DFT results

Within OFR2, Mo3GaC2 (P63/mmc) (remark: doubtful: it includes the strain energy of another functional's geometry) is found to have a formation energy of -0.08 eV per atom.
Sc8Si (I4/mmm) was studied in r²SCAN+SOC, where its formation energy equals -0.11 eV per atom.
V2S3O9 (P1) was studied in PBE+U, where its formation energy equals -1.95 eV per atom.
Within DFT-HSE06, AgHg2InSe2S2 (P1) (remark: doubtful: it includes the strain energy of another functional's geometry) is found to have a formation energy of -0.40 eV per atom.
Within SevenNet-l3i5 (machine-learned potential), La3Ni2 (I4/mmm) is found to have a formation energy of -0.26 eV per atom.
Ta2WS4Te2 (P3m1) was studied in r²SCAN-L (remark: doubtful: it includes the strain energy of another functional's geometry), where its formation energy equals -0.78 eV per atom.
Within DFT (LDA), ScInGaNiO6 (R3) (remark: doubtful: it includes the strain energy of another functional's geometry) is found to have a formation energy of -2.20 eV per atom.
Within DFT-PBEsol, MnFe11Co4Pd2Ni2 (I4mm) is found to have a formation energy of 0.03 eV per atom.
Within PET-OMAD-S (machine-learned potential), Si3Se4 (C2/m) is found to have a formation energy of -0.15 eV per atom.
Within DFT-PBEsol, Hf3Ru2Ni (I4/mmm) (ordering with I4/mmm symmetry, 56% of pairs unlike) is found to have a formation energy of -0.62 eV per atom.
Co2WAl2 (I4/mmm) was studied in PET-OMat-S (machine-learned potential), where its formation energy equals 0.22 eV per atom.
Within HSE06+D3(BJ), C12H4N2Se2 (P-1) (remark: doubtful: it includes the strain energy of another functional's geometry) is found to have a formation energy of 0.33 eV per atom.
Within MACE-MPA-0 (machine-learned potential), Ca3HfRh8 (P3m1) is found to have a formation energy of -0.47 eV per atom.
Ba3MoO6 (C2/m) was studied in DFT-r2SCAN, where its formation energy equals -2.84 eV per atom.
Within RPA@r²SCAN, MnNiS2 (P-4m2) (remark: doubtful: a missing or small moment may come from starting with too little spin, or none) is found to have a formation energy of -0.51 eV per atom.
Ni4AsN7 (R3) was studied in vdW-DF-C09 (remark: doubtful: it includes the strain energy of another functional's geometry), where its formation energy equals 0.09 eV per atom.